Simulation summary

Tl4SmY3S8 (R-3m, no. 166); r2SCAN+rVV10 shifted to the HSE06 gap; n_∞: 2.57; ε_∞: 6.59; real part of the complex refractive index at 589 nm: 2.74; Δn (long-wavelength limit): 0.076; birefringence value (Δn) at λ = 589 nm: 0.096; optical absorption edge at 1 μm⁻¹ (direct transitions only): 3.25 eV
NaIF4 (I4/mcm); r2SCAN shifted to the HSE06 gap; n_∞: 1.66; ε_∞: 2.76; real part of the complex refractive index at 589 nm: 1.69; Δn (long-wavelength limit): 0.162; birefringence value (Δn) at λ = 589 nm: 0.171; Abbe no.: 31
Cs3TeF (Pm-3m, no. 221); r2SCAN+rVV10 shifted to the HSE06 gap; n_∞: 1.97; ε_∞: 3.87; real part of the complex refractive index at 589 nm: 2.08; Abbe no.: 11; optical absorption edge at 1 μm⁻¹ (direct transitions only): 3.18 eV; calculated onset energy in excess of the band gap E_g: 0.02 eV
WMoTe4 (P-6m2); r2SCAN+rVV10 shifted to the HSE06 gap; n_∞: 3.83; ε_∞: 14.7; real part of the complex refractive index at 589 nm: 4.67; Δn (long-wavelength limit): 0.764; birefringence value (Δn) at λ = 589 nm: 1.102; optical absorption edge at 1 μm⁻¹ (direct transitions only): 1.40 eV